First-principles data

orthorhombic NbMo(010) in Cmmm, No. 65, d<sub>slab</sub> = 4.6 Å; r2SCAN; surface energy γ: 2.6 J/m^2
hexagonal TaNbC<sub>2</sub>(11-20) in P-6m2, No. 187, d<sub>slab</sub> = 11.0 Å; r2SCAN (remark: doubtful: it includes the strain energy of another functional's geometry); surface energy γ: 2.4 J/m^2
orthorhombic K<sub>2</sub>NaAlAs<sub>2</sub>(010) in Ibam, No. 72, d<sub>slab</sub> = 7.6 Å; r2SCAN (remark: doubtful: it includes the strain energy of another functional's geometry); surface energy γ: 0.2 J/m^2
fcc cobalt metal(001), d<sub>slab</sub> = 19.0 Å; EAM (force field); surface energy γ: 2.5 J/m^2 [measured: Co (Fm-3m): mean surface energy 2.282 J/m² (high temperature, near melting point)]
tetragonal In<sub>2</sub>Al<sub>3</sub>As<sub>5</sub>(100) in I-4m2, No. 119, d<sub>slab</sub> = 8.3 Å; SevenNet-l3i5 (machine-learned potential); surface energy γ: 0.5 J/m^2
Cd3Hg2Te5 in I-4m2, (100) surface, 4.6 Å film; PET-MAD-S 1.6 (machine-learned potential); surface energy γ: 0.2 J/m^2
rhombohedral ScInO<sub>3</sub>(11-20) in R3c, No. 161, d<sub>slab</sub> = 10.8 Å; r2SCAN; surface energy γ: 1.6 J/m^2
beta-NaFeO2-type magnesium silicon nitride(100), d<sub>slab</sub> = 10.6 Å; PBEsol; surface energy γ: 2.0 J/m^2
hexagonal Mg<sub>5</sub>In(10-10) in P-62m, No. 189, d<sub>slab</sub> = 14.4 Å; PET-OMat-S (machine-learned potential); surface energy γ: 0.7 J/m^2
orthorhombic calcium ruthenium trioxide (CaRuO<sub>3</sub>) in Pnma, No. 62, (100)-oriented surface, d<sub>slab</sub> = 11.1 Å; SevenNet-0 (machine-learned potential); surface energy γ: 1.0 J/m^2
orthorhombic chromium(III) tantalate (CrTaO<sub>4</sub>) in Cmmm, No. 65, (100)-oriented surface, d<sub>slab</sub> = 9.7 Å; PET-OMat-S (machine-learned potential); surface energy γ: 2.0 J/m^2
monoclinic CoNiAl<sub>2</sub>(001) in P2<sub>1</sub>, No. 4, d<sub>slab</sub> = 4.6 Å; PBE (remark: doubtful: it includes the strain energy of another functional's geometry); surface energy γ: 1.9 J/m^2
theta-aluminum(III) oxide(001), d<sub>slab</sub> = 11.0 Å; PET-OMAD-S (machine-learned potential); surface energy γ: 1.7 J/m^2 [measured: Al2O3 (phase not stated): mean surface energy 0.905 J/m² (face)]
tetragonal Mg<sub>5</sub>S<sub>4</sub>Te(100) in I-4m2, No. 119, d<sub>slab</sub> = 8.3 Å; r²SCAN+rVV10 (remark: doubtful: it includes the strain energy of another functional's geometry); surface energy γ: 0.6 J/m^2
KSnAs in P63mc, (10-10) surface, 10.7 Å film; PBEsol; surface energy γ: 0.6 J/m^2
α-gallium sesquioxide(0001) in R-3c, No. 167, d<sub>slab</sub> = 4.5 Å; MACE-MPA-0 (machine-learned potential); surface energy γ: 1.1 J/m^2
orthorhombic NbTaSi<sub>2</sub>(010) in Amm2, No. 38, d<sub>slab</sub> = 4.9 Å; RPBE (remark: doubtful: it includes the strain energy of another functional's geometry); surface energy γ: 2.0 J/m^2
fcc palladium(001), d<sub>slab</sub> = 5.9 Å; r2SCAN; surface energy γ: 1.7 J/m^2 [measured: Pd (fcc, Fm-3m): mean surface energy 2.1 J/m²]
HfO2 in P42/nmc, (100) surface, 3.6 Å film; PBEsol; surface energy γ: 1.1 J/m^2
cubic SrMg(110) in Pm-3m, No. 221, d<sub>slab</sub> = 17.8 Å; PET-OMAD-S (machine-learned potential); surface energy γ: 0.4 J/m^2
Ta in Im-3m, (111) surface, 7.6 Å film; LDA (remark: doubtful: it includes the strain energy of another functional's geometry); surface energy γ: 3.1 J/m^2 [measured: Ta (Im-3m): mean surface energy 2.5 J/m² (at the melting point)]
monoclinic MnFe<sub>2</sub>Co<sub>2</sub>(001) in C2/m, No. 12, d<sub>slab</sub> = 4.4 Å; PET-OMat-S (machine-learned potential); surface energy γ: 2.8 J/m^2
rhombohedral NiCoO<sub>2</sub>(11-20) in R-3m, No. 166, d<sub>slab</sub> = 4.2 Å; PET-OMat-S (machine-learned potential); surface energy γ: 0.9 J/m^2
orthorhombic Hf<sub>2</sub>CSi(100) in Pmn2<sub>1</sub>, No. 31, d<sub>slab</sub> = 8.0 Å; PBEsol; surface energy γ: 2.3 J/m^2